With r²SCAN, we obtain for strontium-substituted tetragonal ZrO2 (P42/nmc) with a cation doping level of 6.25%, a compensating vacancy concentration of 3.12% of O sites and sequential dopant filling of adjacent cation layers parallel to (010) of the ferroelectric phase (Zr30Sr2O62 supercell, zero stress) (remark: the same calculation in r2SCAN+rVV10 missed its lab check) a mean static dielectric constant at fixed strain of 36.5, a minimum principal value of the static relative permittivity tensor at fixed strain of 32.7, an ε2^S (static, ε1^S ≤ ε2^S ≤ ε3^S, principal values) of 36.9 and a largest principal low-frequency dielectric constant, clamped (fixed strain) of 40.0. Calculations on the In interstitial in zincite (zinc oxide) (at the global minimum of its migration energy profile) with r²SCAN (remark: depends on the cell's size; not checked against measurements) yield a lowest principal elastic dipole moment at charge +3 and EF = Ev (positive sign: defect expands the lattice) of 21.2 eV, an intermediate principal double-force moment of the defect (elastic dipole, positive = expansive), charge +3, Fermi level at the top of the valence band of 25.7 eV and a largest principal value of the elastic dipole tensor in charge state +3 with the Fermi level at the VBM (positive for lattice expansion) of 27.6 eV. With B2GP-PLYP-D3(BJ)//ωB97X-D3(BJ), we obtain for the gas-phase dissociative ionization e⁻ + GeCl3(dmp) → GeCl2(dmp) + Cl⁺ + 2 e⁻ (dmp: 3-dimethylaminopropyl) (remark: not checked against measurements) a thermochemical threshold Eth(0 K) of 16.61 eV. With HSE06 on r2SCAN geometries, we obtain for an O atom (bonded to 1 Ga and 3 Zn; to 3 Zn without the defect; 3.99 Å from the defect) at an O vacancy holding one H (charge -1; as H on metal; the missing O was bonded to 1 Ga and 3 Zn; nearest metals Zn at 1.5 Å, Zn at 1.6 Å, Zn at 1.8 Å, Zn at 2.0 Å and Zn at 3.3 Å) in Ga-Zn-O in the amorphous phase (Ga:Zn at. ratio 1:2) (remark: such values missed their lab check; a learned potential made the glass; metals trap two of the electrons, and in HSE06 such forms are almost never as stable as charge +1) an electric quadrupole coupling constant C_Q of the O-17 nucleus of 2.74 MHz.